Calculated properties

At the DFT-HSE06 level, Ge substituting for Si in SiN2 (Pa-3) (1 in 8) shows a substitution energy of 2.74 eV. According to DFT-r2SCAN, Ca substituting for Pt (site 3 of 3) in Pt3Al (P4/mbm) (1 in 24) (remark: doubtful: a label or description may not fit the structure that was computed) has a substitution energy of -0.26 eV. At the DFT-PBEsol level, Zn at the Si position (next to 2 Si and 6 Zr) in zirconium disilicide (ZrSi2) (C2/c) (1-in-20 replacement) shows a substitution energy of 0.41 eV. According to DFT-HSE06, Cr at the Mn position in MnNi3S4 (P-43m) (1-in-4 replacement) (remark: doubtful: it includes the strain energy of another functional's geometry) has a substitution energy of -1.04 eV. At the N12 level, Zn at the Ga position (14-fold site) in Ga4Ir3Pt (P4/mmm) (1-in-16 replacement) (remark: doubtful: it includes the strain energy of another functional's geometry) shows a substitution energy of 0.37 eV. At the GAM level, Nb substituting for Zr in HfZrMoZn (P4mm) (1 in 8) (remark: doubtful: it includes the strain energy of another functional's geometry) shows a substitution energy of 0.16 eV. According to DFT-HSE06, Sn at the Si position in Mg2Si2Y (P2/m) (1-in-12 replacement) (remark: doubtful: it includes the strain energy of another functional's geometry) has a substitution energy of 0.50 eV. At the DFT-HSE06 level, Nb substituting for Ti in BaTiS4 (C2/c) (1 in 8) shows a substitution energy of 1.40 eV. According to DFT-PBEsol, Si at the As position (site 1 of 3) in As4Co3La2Rh (C222) (1-in-12 replacement) has a substitution energy of 0.10 eV. According to DFT-PBEsol, Cd at the As position in niobium arsenide (NbAs) (I41md) (1-in-18 replacement) has a substitution energy of 3.76 eV. According to vdW-DF, Ga at the Zn position in CaCu2Zn2 (I4/mmm) (1-in-10 replacement) has a substitution energy of -0.25 eV. At the SevenNet-0 (machine-learned potential) level, Sn at the Sb position (next to 4 In) in As4Ga3In3Sb2 (Pmm2) (1-in-4 replacement) shows a substitution energy of 0.39 eV. At the DFT-r2SCAN level, In substituting for Mg in MgZnSi2P4 (I-4) (1 in 5) shows a substitution energy of 1.82 eV. According to r²SCAN+D4, Hg at the Zn position (site 1 of 3) in ordered Mg0.25Zn0.75S (Cm) (1-in-12 replacement) has a substitution energy of 1.64 eV. According to DFT-r2SCAN, a substitutional Re impurity in palladium (Pd) (1-in-27 replacement) has a substitution energy of -0.10 eV. According to DFT-HSE06, Pd at the Au position (8-fold site) in Au3Ca2SnZn4 (C222) (1-in-9 replacement) has a substitution energy of -0.66 eV. At the rev-vdW-DF2 level, Y at the Sr position in Bi2O4Sr (C2/m) (1-in-4 replacement) (remark: doubtful: it includes the strain energy of another functional's geometry) shows a substitution energy of -0.98 eV. At the TM level, Hf at the Sc position in GaO6Sc3 (R-3) (1-in-12 replacement) (remark: doubtful: it includes the strain energy of another functional's geometry) shows a substitution energy of 1.73 eV. According to PET-OMat-S (machine-learned potential), Co at the Pt position in Ga2IrLaPt (Cmme) (1-in-6 replacement) has a substitution energy of 1.61 eV. According to DFT-r2SCAN, As at the In position in L12 InNi3 (1-in-8 replacement) (remark: doubtful: it includes the strain energy of another functional's geometry) has a substitution energy of -0.40 eV. According to PET-OMat-S (machine-learned potential), Si substituting for Ge (7-fold site) in Y2PtAl6Ge4 (R-3m) (1 in 16) has a substitution energy of 0.19 eV. At the DFT (LDA) level, Zn substituting for Al (site 5 of 5) in Ni2Al9 (P21/c) (1 in 36) (remark: doubtful: it includes the strain energy of another functional's geometry) shows a substitution energy of 0.18 eV. At the PET-OMat-S (machine-learned potential) level, Mg at the Si position (site 2 of 2) in silica (SiO2) (P-1) (1-in-12 replacement) shows a substitution energy of 6.33 eV. According to DFT (LDA), P at the Sb position (3-fold site) in AsSb2Se2 (C2/m) (1-in-12 replacement) (remark: doubtful: it includes the strain energy of another functional's geometry) has a substitution energy of 0.46 eV.